Computed values

Pd15P2 in R-3; r²SCAN; ħω_p (intraband, unscreened): 3.12 eV; smallest principal value of unscreened ħω_p: 3.01 eV; quasi-static Q_LSPR (−ε1/ε2) at 633 nm: 0.40; opaque-surface solar absorptance α_sol: 37 %; visible light transmittance of a 10 nm film: 23 %; width of the hyperbolic region: 0.00 eV
CrWTa2 in No. 123; r²SCAN; calculated Eg^SOC: 0.00 eV